r2SCAN+rVV10 run on α-cristobalite SiO2(101) with 4.9 single silanols per nm², reaction O-Ta(NtBu)(NEtMe)2* + H2O → O-Ta(NtBu)(NEtMe)(OH)* + HNEtMe (co-reactant's ligand exchange; following O-H* + Ta(NtBu)(NEtMe)3 → O-Ta(NtBu)(NEtMe)2* + HNEtMe; the grafted Ta is bonded to one O of the surface), 1.63 nm² cell (remark: the reference surface relaxed to a lower form) finished: saddle-point distance R(Ta···O) of the bond formed in the reaction = 2.40 angstrom, saddle-point distance R(H···O) of the bond formed in the reaction = 1.55 angstrom, saddle-point distance R(H···N) of the bond formed in the reaction = 1.47 angstrom, interatomic O-H distance at the TS for the shorter of two bonds that break = 1.01 angstrom, transition-state O-H bond length, longer of the two bonds broken = 1.10 angstrom, TS bond length of the scissile Ta-N bond = 2.10 angstrom